Computed values

HSE06 gives C$_{6}$H$_{12}$FeN$_{8}$O$_{8}$ [#2] a computed least direct gap of 2.90 eV and a computed band gap with spin-orbit coupling of 2.88 eV.

HSE06 predicts that PbCu2(SeO3)3 [P-1] has a computed least direct gap of 3.42 eV and a computed band gap with spin-orbit coupling of 3.34 eV.

GW (G₀W₀@HSE06) predicts that CuPt-type In$_{0.5}$Ga$_{0.5}$As has a computed least direct gap of 0.70 eV, a quasiparticle weight at valence top of 0.76, a quasiparticle weight at conduction bottom of 0.78, a computed band gap with spin-orbit coupling of 0.60 eV and a computed least direct gap with spin-orbit coupling of 0.60 eV. As measured, In0.5Ga0.5As (alloy, F-43m) has a band gap of 0.81 eV and a band gap of 0.72 eV (polycrystal, 300 K, direct, n = 5e16 to 2.5e18 cm-3, photoconductivity).

HSE06 predicts that KFePaO$_{5}$ [#15] has a computed least direct gap of 1.73 eV.

HSE06 predicts that ordered Cs$_{0.5}$Na$_{0.5}$C [#57] has a computed least direct gap of 4.59 eV and a computed band gap with spin-orbit coupling of 4.55 eV.

HSE06 predicts that SnVF$_{5}$ [#71] has a computed least direct gap of 3.47 eV and a computed band gap with spin-orbit coupling of 3.42 eV.

HSE06 predicts that CsNa(BF$_{4}$)$_{2}$ [#148] has a computed least direct gap of 10.21 eV and a computed band gap with spin-orbit coupling of 10.18 eV.

HSE06 predicts that S [#154] has a computed least direct gap of 3.12 eV and a computed band gap with spin-orbit coupling of 2.91 eV. In experiments on S (native sulfur, Fddd), the band gap is 2.6 eV (approximate).

HSE06 gives BaSbO2At [Cmcm] a computed least direct gap of 3.57 eV, a computed band gap with spin-orbit coupling of 2.80 eV and a computed least direct gap with spin-orbit coupling of 2.99 eV.

HSE06 predicts that K$_{2}$AgAuH$_{6}$ [#139] has a computed least direct gap of 2.31 eV, a computed band gap with spin-orbit coupling of 2.30 eV and a computed least direct gap with spin-orbit coupling of 2.35 eV.

r2SCAN+rVV10 predicts that Ba$_{2}$SeICl [#156] has a computed least direct gap of 3.48 eV and a computed band gap with spin-orbit coupling of 3.38 eV.

HSE06 gives NiTcF$_{6}$ [#148] a computed least direct gap of 4.89 eV.